Calculations on a K4TlAgS4(101) slab [I222, #23] with DFT (r2SCAN) (remark: may be polar) yield a surface energy of 0.3 J/m².